Computed values

We ran a search for hops corrected in HSE06 (with a learned potential, which alone relaxed some or all structures) on alpha-molybdenum trioxide in Pnma (ion: H, by: interstitial, directions: 3) and found that its HSE06 hydrogen interstitial migration energy for three-dimensional diffusion is 0.42 eV.